Computed values

formula & method & remark & result \\
\hline
the reaction Al(CH3)2Cl* → Al(CH3)2* + Cl* on Al-terminated Al3Ta(110) & rev-vdW-DF2 & the saddle is mainly another motion than the bond's breaking & length of the breaking Al-Cl bond in the transition state 3.89 Å; magnitude of the imaginary frequency at the transition state in the rigid-slab approximation 68 cm-1; net QTAIM charge on the adsorbate in the transition state -0.94 e; zero-point vibrational energy correction to the forward reaction barrier -0.03 eV \\
AlCl3(ads) → AlCl2(ads) + Cl(ads) on RhAl(110) with mixed Al/Rh termination & rev-vdW-DF2 & it probably has a faster way to split & length of the breaking Al-Cl bond in the transition state 2.92 Å; magnitude of the imaginary frequency at the transition state in the rigid-slab approximation 7 cm-1; net QTAIM charge on the adsorbate in the transition state -0.14 e; zero-point vibrational energy correction to the forward reaction barrier -0.01 eV \\
Al(CH3)Cl* → Al(CH3)* + Cl* on Rh(211) & rev-vdW-DF2 & - & length of the breaking Al-Cl bond in the transition state 2.62 Å; magnitude of the imaginary frequency at the transition state in the rigid-slab approximation 87 cm-1; net QTAIM charge on the adsorbate in the transition state 0.81 e; zero-point vibrational energy correction to the forward reaction barrier -0.02 eV \\
the reaction AlClF* → AlF* + Cl* on Al/Ir-terminated IrAl(110) & rev-vdW-DF2 & - & length of the breaking Al-Cl bond in the transition state 2.66 Å; magnitude of the imaginary frequency at the transition state in the rigid-slab approximation 102 cm-1; net QTAIM charge on the adsorbate in the transition state 0.50 e; zero-point vibrational energy correction to the forward reaction barrier -0.02 eV \\
dissociation of adsorbed AlCl4 into AlCl3* and Cl* on Al-terminated RuAl(100) & rev-vdW-DF2 & - & length of the breaking Al-Cl bond in the transition state 3.50 Å; magnitude of the imaginary frequency at the transition state in the rigid-slab approximation 43 cm-1; net QTAIM charge on the adsorbate in the transition state -1.31 e; zero-point vibrational energy correction to the forward reaction barrier -0.01 eV \\
Al(C2H5)Cl(ads) → Al(C2H5)(ads) + Cl(ads) on Al-terminated θ-phase CuAl2(001) & rev-vdW-DF2 & - & length of the breaking Al-Cl bond in the transition state 3.17 Å; magnitude of the imaginary frequency at the transition state in the rigid-slab approximation 54 cm-1; zero-point vibrational energy correction to the forward reaction barrier -0.02 eV \\
the reaction AlCl3F* → AlCl2F* + Cl* on Al-terminated Al3Ti(110) & rev-vdW-DF2 & - & length of the breaking Al-Cl bond in the transition state 2.73 Å; magnitude of the imaginary frequency at the transition state in the rigid-slab approximation 35 cm-1; net QTAIM charge on the adsorbate in the transition state -2.06 e; zero-point vibrational energy correction to the forward reaction barrier 0.00 eV \\
Al(CH3)2Cl* → Al(CH3)2* + Cl* on Mo(111) & rev-vdW-DF2 & - & length of the breaking Al-Cl bond in the transition state 2.68 Å; magnitude of the imaginary frequency at the transition state in the rigid-slab approximation 50 cm-1; net QTAIM charge on the adsorbate in the transition state -0.38 e; zero-point vibrational energy correction to the forward reaction barrier 0.00 eV \\